First-principles data

Si: silicon with 1 Ge and 1 P added, and 3 Si removed, in charge state −2, structure 1665ce; DFT-r2SCAN; E$_{rel}$ (start = 0): -0.34 eV
ZrO2: monoclinic ZrO2 with 1 C and 1 Y added, and 1 Zr removed, in charge state −1, structure 58feee; PBEsol; E$_{rel}$ (start = 0): 0.95 eV
AlN: AlN with 1 B, 1 Sc and 1 H added, and 2 Al removed, in charge state −1, structure 6fec5e; PBEsol; E$_{rel}$ (start = 0): -1.94 eV
SiC: 4H-SiC with 2 Al and 1 C added, and 3 Si removed, in charge state −2, structure 6a46aa; PBEsol; E$_{rel}$ (start = 0): -0.07 eV
Al2O3: α-Al2O3 with 1 F and 2 O added, in charge state −1, structure 366182; DFT-r2SCAN; E$_{rel}$ (start = 0): -0.98 eV
MoSe2: monolayer MoSe2 with 3 O and 1 H added, and 1 Se removed, structure bd8d10; PBEsol; E$_{rel}$ (start = 0): 0.16 eV
HfO2: monoclinic HfO2 with 3 C, 1 F and 1 H added, and 3 O removed, in charge state +2, structure f539df; PBEsol; E$_{rel}$ (start = 0): -0.56 eV
SiO2: α-quartz with 1 B and 2 N added, and 1 O and 1 Si removed, structure 9ff429; PBEsol; E$_{rel}$ (start = 0): -1.75 eV
MoTe2: monolayer MoTe2 with 3 Mo added, structure 429b9e; PBEsol; E$_{rel}$ (start = 0): -1.43 eV
Ge: the Ge(001) surface with 3 P and 3 H added, structure bea7df; PBEsol; E$_{rel}$ (start = 0): -0.16 eV
GaAs: GaAs with 1 Te added and 3 As removed, in charge state −1, structure c904b8; PBEsol; E$_{rel}$ (start = 0): -0.47 eV
InP: InP with 1 Mg, 1 P and 1 Zn added, and 2 In removed, in charge state −1, structure 1898fd; PBEsol; E$_{rel}$ (start = 0): 1.60 eV